Cu2GeSb2S6 (space group P1, triclinic) (no spin) was studied in optB86b-vdW, where its density equals 4.06 g/cm³. Within r2SCAN, TaLi2O3 (space group Pc, monoclinic) is found to have a calculated least direct gap of 1.66 eV. Within r2SCAN, Ti4CoIr (space group C2/m) is found to have a volume of 15 Å³/atom. Within r2SCAN+rVV10, ZrYLiON2 (space group Imm2, orthorhombic) is found to have a bulk modulus of 150 GPa. RhMn3H (space group P-4m2, tetragonal) was studied in r2SCAN, where its net magnetic moment equals 0.0 μB/atom. tetragonal tungsten bronze Nb5Sr3O15 was studied in r2SCAN, where its volume equals 13 Å³/atom. Co4Nb5Ge (space group P1, triclinic) was studied in r2SCAN, where its formation energy equals -0.1 eV/atom. Mn3MoNbP5 (space group P3m1, trigonal) was studied in r2SCAN+rVV10, where its net magnetic moment equals 0.2 μB/atom.